Simulation summary

crystal	case	method	remark	intensity-weighted mean harmonic frequency [cm^-1]	0→1 transition wavenumber (Morse oscillator estimate) [cm^-1]	harmonic band position after H → D exchange [cm^-1]
H-passivated Si(110) surface with one H bonded to each top-layer Si	band of the Si-H stretch of SiH bonded to three Si (4 modes per cell) at the reacting site after the step Si-H* + MoO2Cl2 → Si-MoO2Cl* + HCl, 1.3 nm² surface cell	r²SCAN+rVV10	the product may have lower forms	2170	2091	1560